Simulation summary

amorphous ternary oxide containing gallium and zinc in a mole ratio of 5 to 1, O atom (bonded to 3 Ga; 3.00 Å from the defect) at interstitial H (charge -1; as a hydroxyl; nearest metals Ga at 2.5 Å, Ga at 2.6 Å, Ga at 2.6 Å, Ga at 2.7 Å and Ga at 2.8 Å) by HSE06 on r2SCAN geometries (remark: such values missed their lab check; a learned potential made the glass; metals trap two of the electrons, and in HSE06 such forms are almost never as stable as charge +1) => C_Q(¹⁷O) 4.57 MHz
amorphous phase of In-Ga-Zn-O with 4:2:3 cation stoichiometry, O atom (bonded to 1 In, 1 Ga and 2 Zn; 2.98 Å from the defect) at interstitial H (charge -1; as H on metal; nearest metals In at 1.7 Å, In at 2.1 Å, Zn at 2.9 Å, Ga at 3.0 Å and In at 3.1 Å) by HSE06 on r2SCAN geometries (remark: such values missed their lab check; a learned potential made the glass; usually not the lowest form at this charge) => C_Q(¹⁷O) -2.88 MHz
amorphous InGaZnO4 generated with a cooling rate of 270 K/ps, O atom (bonded to 1 In and 2 Ga; 2.89 Å from the defect) at interstitial H (charge +1; as a hydroxyl; nearest metals Ga at 2.3 Å, Ga at 2.5 Å, In at 3.2 Å, Ga at 3.4 Å and In at 3.5 Å) by LAK on r2SCAN geometries (remark: such values missed their lab check; a learned potential made the glass; includes a lasting rearrangement of the glass) => C_Q(¹⁷O) 5.17 MHz
amorphous phase of In-Ga-Zn-O with 1:3:2 cation stoichiometry, O atom (bonded to 1 In, 2 Ga and 1 Zn at 1.93 to 2.16 Å), defect-free, melt-quenched sample 7 by LAK on r2SCAN geometries (remark: such values missed their lab check; a learned potential made the glass) => C_Q(¹⁷O) -2.05 MHz
amorphous phase of In-Ga-Zn-O with 2:1:1 cation stoichiometry, O atom (bonded to 2 In and 2 Zn; 3.61 Å from the defect) at interstitial H (charge -1; as H on metal; nearest metals Zn at 1.7 Å, In at 1.9 Å, In at 2.6 Å, Zn at 2.7 Å and In at 3.0 Å) by HSE06 on r2SCAN geometries (remark: such values missed their lab check; a learned potential made the glass; usually not the lowest form at this charge) => C_Q(¹⁷O) 3.30 MHz
amorphous In-Ga-Zn oxide (In:Ga:Zn = 2:2:1), O atom (bonded to 1 In, 1 Ga and 1 Zn at 1.81 to 2.05 Å), defect-free, quenched sample 3 by r2SCAN (remark: such values missed their lab check; a learned potential made the glass) => C_Q(¹⁷O) 5.98 MHz, quadrupolar asymmetry 0.17
amorphous phase of In-Ga-Zn-O with 3:1:2 cation stoichiometry, O atom (bonded to 1 Ga and 2 Zn; 3.90 Å from the defect) at interstitial H (charge -1; as a hydroxyl; nearest metals Zn at 2.2 Å, In at 2.4 Å, In at 2.6 Å, In at 2.7 Å and Ga at 3.0 Å) by HSE06 on r2SCAN geometries (remark: such values missed their lab check; a learned potential made the glass; metals trap two of the electrons, and in HSE06 such forms are almost never as stable as charge +1) => C_Q(¹⁷O) 4.08 MHz
amorphous phase of In-Ga-Zn-O with 1:2:1 cation stoichiometry, O atom (bonded to 3 Ga at 1.85 to 2.03 Å), defect-free, melt-quenched sample 1 by HSE06 on r2SCAN geometries (remark: such values missed their lab check; a learned potential made the glass) => C_Q(¹⁷O) 5.26 MHz
amorphous ternary oxide containing indium and gallium in a mole ratio of 3 to 1, O atom (bonded to 4 In; 3.29 Å from the defect) at an O vacancy holding two H (charge +2; as one H on metal and a hydroxyl; the missing O was bonded to 3 In; nearest metals In at 1.8 Å, In at 2.2 Å, In at 2.3 Å, In at 3.7 Å and In at 3.7 Å) by r2SCAN (remark: such values missed their lab check; a learned potential made the glass) => C_Q(¹⁷O) 2.16 MHz, quadrupolar asymmetry 0.72
amorphous phase of In-Ga-Zn-O with 5:1:6 cation stoichiometry, O atom (bonded to 2 In and 2 Zn; 3.50 Å from the defect) at an O vacancy (charge +2; the missing O was bonded to 2 In and 2 Zn; nearest metals Zn at 2.3 Å, In at 2.4 Å, Zn at 2.5 Å, In at 2.6 Å and Zn at 3.0 Å) by LAK on r2SCAN geometries (remark: such values missed their lab check; a learned potential made the glass; the sign means little, as η is near 1) => C_Q(¹⁷O) -2.69 MHz
amorphous In-Zn oxide (In:Zn = 1:3), O atom (bonded to 4 Zn; 3.95 Å from the defect) at an O vacancy (charge +2; the missing O was bonded to 1 In and 3 Zn; nearest metals Zn at 1.7 Å, In at 2.0 Å, Zn at 2.6 Å, Zn at 3.1 Å and Zn at 3.2 Å) by HSE06 on r2SCAN geometries (remark: such values missed their lab check; a learned potential made the glass) => C_Q(¹⁷O) 2.27 MHz
amorphous phase of In-Ga-Zn-O with 2:1:3 cation stoichiometry, O atom (bonded to 2 In, 1 Ga and 1 Zn; 2.65 Å from the defect) at interstitial H (charge -1; as H on metal; nearest metals Ga at 1.6 Å, Ga at 2.0 Å, Zn at 2.6 Å, Zn at 3.1 Å and In at 3.3 Å) by LAK on r2SCAN geometries (remark: such values missed their lab check; a learned potential made the glass; usually not the lowest form at this charge) => C_Q(¹⁷O) 2.07 MHz
amorphous ternary oxide containing indium and gallium in a mole ratio of 1 to 5, O atom (bonded to 1 In and 2 Ga; 3.37 Å from the defect) at an O vacancy (charge 0; the missing O was bonded to 4 Ga; nearest metals Ga at 1.3 Å, Ga at 1.6 Å, Ga at 2.3 Å, Ga at 2.3 Å and Ga at 3.4 Å) by r2SCAN (remark: such values missed their lab check; a learned potential made the glass) => C_Q(¹⁷O) 7.01 MHz, quadrupolar asymmetry 0.12
amorphous In-Ga-Zn oxide (In:Ga:Zn = 4:1:1), O atom (bonded to 3 In and 1 Ga; 3.33 Å from the defect) at an O vacancy (charge +2; the missing O was bonded to 2 In and 2 Zn; nearest metals In at 2.0 Å, Zn at 2.4 Å, In at 2.7 Å, Zn at 2.8 Å and In at 3.4 Å) by HSE06 on r2SCAN geometries (remark: such values missed their lab check; a learned potential made the glass; includes a lasting rearrangement of the glass; the sign means little, as η is near 1) => C_Q(¹⁷O) 2.87 MHz
amorphous ternary oxide containing indium and gallium in a mole ratio of 1 to 1, O atom (bonded to 2 In and 1 Ga at 1.83 to 2.14 Å), defect-free, melt-quenched sample 1 by HSE06 on r2SCAN geometries (remark: such values missed their lab check; a learned potential made the glass) => C_Q(¹⁷O) 5.23 MHz
amorphous In-Ga-Zn oxide (In:Ga:Zn = 1:1:2), O atom (bonded to 1 In, 1 Ga and 2 Zn; 3.79 Å from the defect) at an O vacancy holding one H (charge -1; as H on metal; the missing O was bonded to 2 In and 2 Zn; nearest metals Zn at 1.6 Å, In at 1.9 Å, Zn at 2.3 Å, In at 2.8 Å and Zn at 3.5 Å) by HSE06 on r2SCAN geometries (remark: such values missed their lab check; a learned potential made the glass; metals trap two of the electrons, and in HSE06 such forms are almost never as stable as charge +1) => C_Q(¹⁷O) 3.72 MHz